crystal, theory, remark, result
nickel adatom on copper (100), RPBE, the same calculation in r2SCAN+rVV10 missed its lab check on barriers, hopping diffusion barrier in the easiest direction 0.749 eV; barrier for exchange with a surface atom 0.670 eV
single Mo adatom on the Ta(110) surface whose outermost layer is one-quarter Zn, RPBE, not checked against measurements; the added element's arrangement is assumed, hopping diffusion barrier in the easiest direction 1.201 eV; barrier for exchange with a surface atom 0.837 eV
a single Mo adatom on one layer of pseudomorphic Ir on Rh(111), DFT-PBEsol, not checked against measurements; the added element's arrangement is assumed, hopping diffusion barrier in the easiest direction 0.535 eV
single manganese adatom on a bare TiN(100) surface, RPBE, the same calculation in r2SCAN+rVV10 missed its lab check on barriers; the program warned about an electronic state, hopping diffusion barrier in the easiest direction 0.218 eV
single Cu adatom on the Co(0001) surface whose outermost layer is one-quarter Ga, r2SCAN+rVV10, not checked against measurements; the added element's arrangement is assumed, hopping diffusion barrier in the easiest direction 0.367 eV
iridium adatom on ruthenium (10-10), DFT-PBEsol, the same calculation in r2SCAN+rVV10 missed its lab check on barriers, hopping diffusion barrier in the easiest direction 0.581 eV; hopping diffusion barrier in the second easiest direction 1.384 eV; barrier for exchange with a surface atom 1.914 eV
isolated Cu adatom on Cl-passivated Si(111) with one Cl per top-layer Si atom, r2SCAN+rVV10, this method missed its lab check on barriers; may depend on the cell and k-mesh, hopping diffusion barrier in the easiest direction 0.068 eV
one manganese atom adsorbed on the bare (0001) face of β-phase Si3N4, r2SCAN+rVV10, "this method missed its lab check on barriers; the surface is metastable, as it has a lower form", hopping diffusion barrier in the easiest direction 1.549 eV
single Cu adatom on 1L-MoSe2, r2SCAN+rVV10, this method missed its lab check on barriers, hopping diffusion barrier in the easiest direction 0.329 eV
iridium adatom on molybdenum (110), DFT-PBEsol, the same calculation in r2SCAN+rVV10 missed its lab check on barriers, hopping diffusion barrier in the easiest direction 0.811 eV
isolated Ir adatom on Ir(111) with 0.25 ML of Zn substituted into the surface layer, r2SCAN+rVV10, not checked against measurements; the added element's arrangement is assumed, hopping diffusion barrier in the easiest direction 0.715 eV; barrier for exchange with a surface atom 1.175 eV
isolated Cu adatom on 2 ML of pseudomorphic Ag on W(110), RPBE, not checked against measurements; the added element's arrangement is assumed, hopping diffusion barrier in the easiest direction 0.185 eV; barrier for exchange with a surface atom 0.455 eV